formula, case, functional, remark, "core-level W 4f7/2 binding energy (from the Fermi level, calibrated to one measured line) [eV]", core-level W 4f7/2 binding-energy shift (relative to the substrate's own line) [eV]
pristine W(110), "surface W atom (bonded to 10 W, and to S and F of the adsorbate; level with the adsorbate-free surface's top heavy atom) beside reacted SF6 (split into FS (on W) and 5 × F (on W)), coverage 0.88 × 10¹⁴ cm⁻²", PBEsol ΔSCF on r2SCAN+rVV10 geometries, "its lab check passed, but had no case like this; other products may be lower", 31.39, 0.00